HfRh6Ge3P (P-6m2, hexagonal), tin substituting for germanium (SnGe), 1 of 9 replaced
functional: HISS
density of states within about 0.4 eV of the Fermi level: 0.297 states/eV per atom